amorphous In-Ga mixed oxide with a molar In-to-Ga ratio of 1:2, In atom (neighbours O at 2.06, 2.13, 2.17, 2.22 and 2.24 Å; H at 2.27 Å; nearest metal Ga at 3.18 Å; 2.27 Å from the defect) at an O vacancy holding one H (charge 0; as H on metal; the missing O was bonded to 3 Ga; nearest metals Ga at 1.6 Å, Ga at 1.9 Å, Ga at 2.3 Å, In at 3.3 Å and In at 3.7 Å) by LAK on r2SCAN geometries (remark: not checked against measurements; a learned potential made the glass; it may ionize in a larger cell; the isotropic part lacks core polarization; this form is never the stable one in HSE06) → Fermi contact term for ¹¹⁵In 167 MHz, smallest-magnitude principal value of the ¹¹⁵In hyperfine tensor 156 MHz, second-strongest principal hyperfine coupling to the indium-115 nucleus 157 MHz, ¹¹⁵In hyperfine interaction along the principal axis of strongest coupling 188 MHz
Ga vacancy near the interface of SiO₂ on the polar faces of GaN, 3.9 Å into the GaN from interface 2, the N face, (000-1), of GaN against SiO2, at a site bonded to 4 N, Fermi level at the VBM of GaN, against α-Ga by HSE (remark: one site in one model; the defect moves or rebonds away from this site; a hybrid's energy for a metal is a doubtful reference; not checked against measurements) → ΔHf (q = +1) 6.94 eV